DFT results

Formula & System & Functional & Remark & Isotropic hyperfine parameter a for ²⁷Al [MHz] & ²⁷Al anisotropic hyperfine constant b (A∥ = a + 2b) [MHz] \\
\hline
2H-AlN & titanium–sulfur defect pair ($\mathrm{Ti_{Al}}$–$\mathrm{S_{N}}$), charge +1, spin 1/2, about Cs symmetry, nucleus: Al with 3 N at 1.85 to 1.86 Å and 1 S at 2.21 Å, 3.79 Å from the atom with the most spin, mean of 2 alike & DFT-HSE06 & the isotropic part lacks core polarization & 8.81 & 1.25 \\